Computed values

When Ga incorporated on the Cu sublattice in CuInTe2 in No. 122 (sublattice concentration 1/8) is calculated with PBEsol (remark: doubtful), the total spin moment per cell is 0.183 μB and the largest atomic spin magnetic moment is 0.025 μB.
When a (1 1 0)-oriented Ag7Cu surface in No. 123 (thickness t = 8.1 Å) is calculated with EAM (force field), the surface energy γ is 0.96 J/m^2.